DFT results

Formula & Symmetry & Method & Remark & Mixing energy relative to BaFe₂Ga₅ and BaCu₂Ga₅ in the Immm structure [meV per atom] \\
\hline
Ba₂FeCu₃Ga₁₀ & Cm & DFT-r2SCAN & doubtful: it includes the strain energy of another functional's geometry & 8.432 \\
BaFeCuGa5 & C2/m & DFT-HSE06 & doubtful & -2.834 \\